Computed values

HSE06 on r2SCAN geometries run on amorphous In-Zn-O with In:Zn = 1:1, O atom (bonded to 1 In and 3 Zn; 3.91 Å from the defect) at an O vacancy holding two H (charge +2; as one H on metal and a hydroxyl; the missing O was bonded to 3 In and 1 Zn; nearest metals Zn at 1.8 Å, In at 2.2 Å, In at 2.3 Å, In at 2.8 Å and In at 3.0 Å) (remark: such values missed their lab check; a learned potential made the glass) finished: C_Q (e²qQ/h) of ¹⁷O = -2.90 MHz
LAK on r2SCAN geometries run on a-InGaZnO₄ (cooling rate 3 K/ps), O atom (bonded to 2 In and 1 Ga; 2.87 Å from the defect) at interstitial H (charge +1; as a hydroxyl; nearest metals Ga at 2.5 Å, In at 2.7 Å, Ga at 2.9 Å, In at 3.1 Å and Zn at 3.1 Å) (remark: such values missed their lab check; a learned potential made the glass) finished: C_Q (e²qQ/h) of ¹⁷O = 4.72 MHz
r2SCAN run on amorphous Ga-Zn-O with Ga:Zn = 5:1, O atom (bonded to 3 Ga; 2.67 Å from the defect) at an O vacancy with one H 2.8 Å away (charge -1; as H on metal; the missing O was bonded to 3 Ga; the metals nearest to the vacant site are Ga at 1.5 Å, Ga at 1.6 Å, Ga at 2.3 Å, Ga at 2.9 Å and Ga at 3.1 Å) (remark: such values missed their lab check; a learned potential made the glass; metals trap two of the electrons) finished: C_Q (e²qQ/h) of ¹⁷O = 5.95 MHz, EFG asymmetry parameter η = 0.35
r2SCAN run on amorphous Ga-Zn-O with Ga:Zn = 2:1, O atom (bonded to 3 Ga; to 2 Ga and 1 Zn without the defect; 3.57 Å from the defect) at an O vacancy holding one H (charge +1; as H on metal; the missing O was bonded to 2 Ga and 1 Zn; nearest metals Ga at 1.7 Å, Zn at 3.0 Å, Ga at 3.0 Å, Ga at 3.2 Å and Ga at 3.5 Å) (remark: such values missed their lab check; a learned potential made the glass; includes a lasting rearrangement of the glass) finished: C_Q (e²qQ/h) of ¹⁷O = 5.26 MHz, EFG asymmetry parameter η = 0.48